1. MgScInS4 (magnesium scandium indium sulfide) (Imma), oxygen substitutional on sulfur (next to 1 In, 1 Mg and 2 Sc), site fraction 1/16: BLYP (remark: doubtful: it includes the strain energy of another functional's geometry) substitution energy -1.5 eV
2. zircon LuVO4, lead substitutional on lutetium, site fraction 1/6: r2SCAN substitution energy 8.5 eV
3. HfRhPtZn (I-4m2), Au substituting for Pt, 1 in 8: HSE06 substitution energy 1.5 eV
4. In4Al2P5As (Pmm2), lead substitutional on aluminum (site 1 of 2), site fraction 1/4: PBEsol substitution energy 2.0 eV